| compound | symmetry | case | functional | εs |
|---|---|---|---|---|
| cesium lithium bismuth bromide Cs2LiBiBr6 | Fm-3m | uniaxial strain ε = -1% along [111] | DFT (PBEsol) | 16 |